Computed values

LAK on r2SCAN geometries gives an O atom (bonded to 1 In and 2 Ga; 3.00 Å from the defect) at an O vacancy holding one H (charge -1; as H on metal; the missing O was bonded to 2 Ga and 1 Zn; nearest metals Ga at 1.4 Å, Ga at 1.4 Å, Zn at 1.9 Å, Ga at 3.8 Å and In at 3.8 Å) in low-density amorphous InGaZnO4 (5.24 g/cm³) (remark: such values missed their lab check; a learned potential made the glass; metals trap two of the electrons, and in HSE06 such forms are almost never as stable as charge +1) a ¹⁷O quadrupole coupling C_Q (eQV_zz/h) of 3.90 MHz.